MnGa2Se4 in I-4 was studied in HSE06 hybrid DFT (remark: doubtful: it includes the strain energy of another functional's geometry), where its formation energy equals -0.8 eV per atom.
Within MS2, SnV4C2Se in P-6m2, hexagonal (remark: doubtful: it includes the strain energy of another functional's geometry) is found to have a formation energy of -0.5 eV per atom.
Within optB88-vdW, ZrScAg8 in P4/m is found to have a formation energy of -0.1 eV per atom.
Within HSE06 hybrid DFT, SrRuTeO6 in P312 is found to have a formation energy of -1.6 eV per atom.